crystal; system; theory; interatomic distance of the newly created In-Ge bond in the reaction product [Å]; interatomic distance of the newly created C-Ge bond in the reaction product [Å]
clean Ge(001)-2×1; "reaction In(CH3)3(g) → In(CH3)2* + CH3* (dissociative adsorption; the two halves go to the two atoms of one dimer) at whichever two nearby dimer atoms give the lowest path (bare Ge and bare Ge), 2.56 nm² cell"; r²SCAN+rVV10; 2.61; 1.97